Formula; Space group; Method; Remark; Highest phonon wavenumber at q = 0 (without LO–TO splitting) [1/cm]
Gd₇ScW₁₂O₄₈; R3; HSE06; without LO-TO splitting; 1035